| formula | space group | functional | computed functional's gap in the chalcopyrite form [eV] |
|---|---|---|---|
| gold gallium oxide AuGaO2 | R-3m | the relaxation of a second structure type (r²SCAN) | 0.00 |